## AgCu$_{2}$Sn (space group #31)
revPBE results
remark: doubtful: it includes the strain energy of another functional's geometry
formation energy: 0.1 eV/atom

## InSe, ultrathin sheet
DFT-PBEsol results
formation energy: -0.5 eV/atom

## CdI2-type SnSe$_{2}$, ultrathin sheet, 1-layer slab
r2SCAN+rVV10 results
remark: doubtful: it includes the strain energy of another functional's geometry
formation energy: -0.4 eV/atom

## Co2Cu (space group P-3m1)
DFT-PBE results
remark: doubtful: it includes the strain energy of another functional's geometry
formation energy: 0.1 eV/atom

## ScInAl4N6 (space group Cm)
DFT-PBEsol results
remark: doubtful: it includes the strain energy of another functional's geometry
formation energy: -1.3 eV/atom

## Ti$_{3}$Cr$_{2}$N$_{5}$ (space group #12)
LAK results
remark: doubtful: it includes the strain energy of another functional's geometry
formation energy: -1.3 eV/atom

## ZrGeO4 (space group P21/c)
DFT-PBEsol results
formation energy: -2.5 eV/atom

## Re$_{3}$WS$_{4}$Se$_{4}$ (space group #160)
DFT (LDA) results
remark: doubtful: it includes the strain energy of another functional's geometry
formation energy: -0.4 eV/atom

## BaAl$_{2}$B$_{2}$O$_{7}$ (space group #155)
MACE-MPA-0 (machine-learned potential) results
formation energy: -3.0 eV/atom

## CrN (space group P-6m2)
DFT-PBE results
remark: doubtful: it includes the strain energy of another functional's geometry
formation energy: -0.5 eV/atom
experiment: CrN (Fm-3m): formation enthalpy -121 kJ/mol (298 K)

## AlTaCSi (space group #160)
DFT-PBE results
formation energy: -0.2 eV/atom

## AgBiCrMoO$_{8}$ (space group #82)
DFT-PBE results
formation energy: -1.5 eV/atom

## Na6AuCuO4 (space group Cmmm)
MACE-MPA-0 (machine-learned potential) results
formation energy: -1.2 eV/atom

## MgSiO3 (space group C2/m)
LAK results
remark: doubtful: it includes the strain energy of another functional's geometry
formation energy: -3.1 eV/atom
experiment: MgSiO3 (enstatite, Pbca): formation enthalpy -1545.6 kJ/mol (298.15 K)

## GaAlAs2 (space group Cm)
PET-OMat-S (machine-learned potential) results
formation energy: -0.4 eV/atom

## KLiZnS$_{2}$ (space group #119)
PET-OMAD-S (machine-learned potential) results
formation energy: -1.2 eV/atom

## 4H-SnS2 (space group P63mc)
SevenNet-0 (machine-learned potential) results
remark: doubtful: it includes the strain energy of another functional's geometry
formation energy: -0.4 eV/atom
experiment: SnS2 (P-3m1): formation enthalpy -153.5 kJ/mol (298 K)

## Mg$_{2}$Sc$_{2}$AlGaO$_{8}$ (space group #6)
rSCAN results
remark: doubtful: it includes the strain energy of another functional's geometry
formation energy: -3.2 eV/atom

## ordered AlSb$_{0.75}$P$_{0.25}$ (space group #215)
DFT-PBEsol results
formation energy: -0.2 eV/atom

## In2Ga3AlAs6 (space group Cm)
MACE-MPA-0 (machine-learned potential) results
formation energy: -0.3 eV/atom

## Ca$_{2}$CrWO$_{8}$ (space group #119)
RPBE results
formation energy: -2.6 eV/atom

## NiSb$_{2}$Te$_{4}$ (space group #166), ultrathin sheet, 1-layer slab
rev-vdW-DF2 results
formation energy: 0.0 eV/atom

## GaAl2PAs2 (space group I-4m2)
DFT-PBE results
formation energy: -0.5 eV/atom

## Pb3Sn2Se2S3 (space group C2/m)
LAK results
remark: doubtful: it includes the strain energy of another functional's geometry
formation energy: -0.5 eV/atom

## TaSnSe$_{4}$ (space group #10), ultrathin sheet, 1-layer slab
vdW-DF-C09 results
formation energy: -0.5 eV/atom

## Al$_{3}$Sn (space group #139)
DFT-r2SCAN results
remark: doubtful: it includes the strain energy of another functional's geometry
formation energy: 0.2 eV/atom

## Si$_{7}$GeC$_{3}$Sn$_{3}$ (space group #8)
SCAN results
remark: doubtful: it includes the strain energy of another functional's geometry
formation energy: 0.5 eV/atom

## Mg$_{4}$PdZn (space group #12)
PET-OMat-S (machine-learned potential) results
formation energy: -0.3 eV/atom

## CdP$_{4}$ (space group #14)
DFT-PBEsol results
formation energy: -0.1 eV/atom

## Fe$_{2}$PCl (space group #99), ultrathin sheet, 1-layer slab
PET-OMat-S (machine-learned potential) results
remark: doubtful: it includes the strain energy of another functional's geometry
formation energy: -0.1 eV/atom

## MgZnO2 (space group P3m1)
TPSS results
remark: doubtful: it includes the strain energy of another functional's geometry
formation energy: -2.1 eV/atom

## AgGaSeTe (space group #156)
DFT-PBEsol results
formation energy: -0.1 eV/atom